CaO6Ru2 [P-31m] was studied in UppASD on a fit to orders in HSE06, where its Néel temperature used in the spin-dynamics simulation equals 304 K and its linewidth of the highest spin-wave mode at T = 300 K equals 4.3 THz.